DFT results

| Formula | System | Method | Remark | Mixing energy relative to isostructural WSeTe and MoSeTe sheets [meV per atom] |
|---|---|---|---|---|
| Mo2WSe3Te3 | free-standing 2D crystal | DFT (PBE) | doubtful: it includes the strain energy of another functional's geometry | -1.818 |